We ran DFT-PBEsol on tetragonal AgPt2Zr (space group I4/mmm, #139) and found that its B_0 is 206 GPa.
When SnPbSi2S6 (space group P312) is calculated with rVV10, the B_0 is 29 GPa.
We ran DFT-PBEsol on InGa4Sb5 (space group I-4m2) and found that its B_0 is 49 GPa.
We ran DFT-r2SCAN on tetragonal RuCuAg2 (space group P4mm, #99) and found that its B_0 is 153 GPa.
We ran DFT-PBEsol on trigonal Al2BP2As (space group P3m1, #156) and found that its B_0 is 95 GPa.
We ran DFT-PBEsol on monoclinic AgTe2S (space group Cm, #8) and found that its B_0 is 44 GPa.
We ran DFT-PBEsol on triclinic ZnMnHg2S2Se2 (space group P1, #1) and found that its B_0 is 57 GPa.
We ran SevenNet-0 (machine-learned potential) on rhombohedral CdSrS2O8 (space group R-3, #148) and found that its B_0 is 55 GPa.
When cubic NiIrScMg (space group F-43m, #216) is calculated with DFT-r2SCAN, the B_0 is 137 GPa.
When La4Ga3Si5 (space group Cm) is calculated with PET-OMat-S (machine-learned potential), the B_0 is 69 GPa.
When cubic CuBeP (space group F-43m, #216) is calculated with DFT-PBEsol, the B_0 is 128 GPa.
When trigonal SnCdSeO6 (space group P312, #149) is calculated with MACE-MPA-0 (machine-learned potential), the B_0 is 108 GPa.
When rhombohedral ordered AlP0.25As0.5Sb0.25 (space group R3m, #160) is calculated with DFT-PBEsol, the B_0 is 69 GPa.
We ran HSE06+D3(BJ) on monoclinic Sb2OSe2 (space group C2/m, #12) and found that its B_0 is 37 GPa.
When monoclinic Sr4O2SBr2 (space group C2/m, #12) is calculated with DFT-PBEsol, the B_0 is 24 GPa.
When orthorhombic ZnAg2SiS2Se2 (space group Fmm2, #42) is calculated with PET-OMat-S (machine-learned potential), the B_0 is 56 GPa.
We ran PET-OMat-S (machine-learned potential) on tetragonal InAuPd2 (space group P4/mmm, #123) and found that its B_0 is 136 GPa.
We ran DFT-HSE06 on tetragonal W3Nb2Zr (space group P4/mmm, #123) and found that its B_0 is 216 GPa.
We ran PET-OMAD-S (machine-learned potential) on tetragonal BaLi4N2 (space group I41/amd, #141) and found that its B_0 is 51 GPa.
We ran DFT-PBEsol on Ti3TaN2 (space group Imm2) and found that its B_0 is 212 GPa.
When tetragonal PbSnGe2 (space group P-4m2, #115) is calculated with DFT-PBEsol, the B_0 is 46 GPa.
When rhombohedral AuCa2O2I (space group R-3m, #166) is calculated with PET-MAD-S 1.6 (machine-learned potential), the B_0 is 57 GPa.
We ran DFT-PBEsol on tetragonal Al4W2La (space group I4/mmm, #139) and found that its B_0 is 141 GPa.
When monoclinic ScSbSe3 (space group P21/m, #11) is calculated with DFT (LDA), the B_0 is 36 GPa.
When WCuAl2 (space group I4/mmm) is calculated with DFT-PBEsol, the B_0 is 168 GPa.
We ran DFT-HSE06 on monoclinic Ga2PtRh3 (space group P2/m, #10) and found that its B_0 is 231 GPa.
We ran DFT-HSE06 on tetragonal AgLaOSe (space group P4/nmm, #129) and found that its B_0 is 71 GPa.
When tetragonal SnFr2Cl4 (space group I4/mmm, #139) is calculated with DFT-PBEsol, the B_0 is 19 GPa.
We ran DFT-HSE06 on tetragonal MoCo2Si3 (space group P-4m2, #115) and found that its B_0 is 218 GPa.
We ran DFT-HSE06 on tetragonal Ag2TiSb (space group P4/mmm, #123) and found that its B_0 is 103 GPa.
When rhombohedral Zn3HgCd3Se7 (space group R3m, #160) is calculated with PET-MAD-S 1.6 (machine-learned potential), the B_0 is 52 GPa.
When Ag2Al2Se3S (space group C2) is calculated with DFT-r2SCAN (remark: doubtful: two programs disagree under PBEsol), the B_0 is 57 GPa.